crystal  symmetry  system  method  remark  result  lab value
cubic N2 Y1  #225  -  rMS-RPBEl  -  computed band-gap energy 0.00 eV  -
h-Fe₃O₄  #63  at a pressure of 5 GPa  PBEsol  not the ground state  electronic DOS in a window of about ±0.4 eV centered on the Fermi energy 0.904 states/eV per atom; spin polarisation of the electronic states near the Fermi level -52.08 %; largest local magnetic moment (spin contribution) 3.254 μ_B  Fe3O4 (Fd-3m) at ambient pressure: ordered moment = 3.6 μB (single crystal, for Fe, 298 K, B (octahedral) site, possibly 1.2% Ti, room temperature uncertain)
trigonal Mo3 S5 Ta1 Te3  #156  -  rev-vdW-DF2  -  E_form -0.74 eV per atom  -
monoclinic Br4 Hg1 Pb1 Tl2  #12  -  HSE06  -  effective mass of electrons 0.33 m0  -
Hf4MnFe3  P4/mmm  -  optPBE-vdW  -  mean atomic volume 15.5 Å³/atom  -
trigonal Re2 S4 Se2 Ti1  #156  at a pressure of 2 GPa  rev-vdW-DF2  -  electronic DOS in a window of about ±0.2 eV centered on the Fermi energy 0.689 states/eV per atom  -
monoclinic S6 Y5  #12  sheared by +1.12% between the [010] and [001] axes  r2SCAN  -  electronic DOS in a window of about ±0.4 eV centered on the Fermi energy 0.352 states/eV per atom; energy difference ΔE with respect to the unstrained lattice 0.433 meV atom⁻¹; shearing stress 0.546 GPa  -
trigonal S6 Se4 Sn3 Zr2  #156  -  r²SCAN+D3(BJ)  -  theoretical density 4.823 g/cm³; average nearest-neighbour interatomic distance 2.606 Å; a 3.720 Å; c 30.07 Å; ⟨d_NN⟩ (Zr site, 6-fold coordination) 2.625 Å  -
Re2VS4Se2  P3m1  -  rev-vdW-DF2  -  electronic DOS in a window of about ±0.2 eV centered on the Fermi energy 0.765 states/eV per atom; spin polarisation of the electronic states near the Fermi level -5.89 %; largest local magnetic moment (spin contribution) 0.769 μ_B  -
hexagonal Bi1 C2 Zn1 Zr4  #187  biaxially strained by +1% in the (101̄0) plane  r2SCAN  -  c 14.53 Å; theoretical density 7.588 g/cm³; average nearest-neighbour interatomic distance 2.501 Å; minimum distance from Bi to its nearest neighbors 3.166 Å; longest Bi–X distance (X = first-shell neighbor) 3.427 Å; strain component in the direction normal to (101̄0) -0.766 %  -
rhombohedral Cl1 F6 Rb1  #166  -  LDA  -  E_form -1.55 eV per atom  -
Cu2ZnSiS2Se2  Fmm2  -  r2SCAN  -  orientationally averaged effective hole mass (harmonic average) 0.465 m0  -
rhombohedral H6 Ni1 Pb1  #166  biaxially strained by -2.4% in the (101̄0) plane  PBEsol  -  energy difference ΔE with respect to the unstrained lattice 3.151 meV atom⁻¹; mean in-plane normal stress in the tension-positive convention -2.355 GPa  -
ZnGaAlS4  I-4  at 0.5 GPa  r2SCAN  -  mean atomic volume 20.7 Å³/atom  -
tetragonal Co1 Fe3 Ni1 Pt1  #99  -  LDA  -  magnetic moment 1.78 Bohr magnetons per atom  -
monoclinic Pd1 Si4 Zr4  #12  -  HSE06  -  computed band-gap energy 0.00 eV  -
orthorhombic O4 Pb2 Sn1  #62  -  PBEsol  -  effective mass of electrons 0.55 m0  -
monoclinic O8 Pb1 Sn3  #6  biaxially strained by -2% in the (001) plane  PBEsol  -  median optical transition energy E_med 7.177 eV; energy difference ΔE with respect to the unstrained lattice 5.635 meV atom⁻¹; mean in-plane normal stress in the tension-positive convention -3.282 GPa  -
trigonal S7 Se3 Ta1 Ti4  #156  -  rev-vdW-DF2  -  computed band-gap energy 0.00 eV  -
alpha-Li₃N  -  +2% equibiaxial strain in (0001), other strain components zero  r²SCAN+D4  without LO-TO splitting  highest phonon wavenumber at q = 0 (without LO–TO splitting) 694 cm^-1  -
tetragonal Ca1 N1 O2 Ta1  #123  -  GW (G0W0@PBE)  -  computed band-gap energy 1.21 eV  Ca1 N1 O2 Ta1 (Pnma): optical gap = 2.4 eV (powder, diffuse reflectance onset)
CsNaZnS2  C2/c  +3% uniaxial strain along [100]  HSE06  -  longest S–X distance (X = first-shell neighbor) 2.419 Å; strain averaged over the two transverse directions -1.101 %  -
monoclinic Al15 Ge5 La3 O37  #9  -  MACE-MPA-0 (machine-learned potential)  -  arithmetic mean of the Voigt and Reuss shear moduli 52.20 GPa; VRH-averaged elastic modulus E 136.8 GPa; ν (Hill average) 0.310; v_L (polycrystal) 6.420 km s⁻¹; isotropic aggregate V_S 3.366 km s⁻¹; θ_D from the mean sound velocity 509.1 K  -
tetragonal Al3 Ga1 La2 Pd4  #115  uniaxial [001] strain of -2.4%  LDA+SOC  doubtful  energy difference ΔE with respect to the unstrained lattice 1.446 meV atom⁻¹  -